First-principles data

| formula | space group | functional | remark | enthalpy of mixing ΔH_mix from the Pbam end members CsTe and RbTe [meV/atom] |
|---|---|---|---|---|
| ordered Cs0.25Rb0.75Te | Pm | hybrid DFT (HSE06) | doubtful: it includes the strain energy of another functional's geometry | 3.592 |
| ordered Cs0.5Rb0.5Te | Pmc21 | WC | doubtful: it includes the strain energy of another functional's geometry | 5.678 |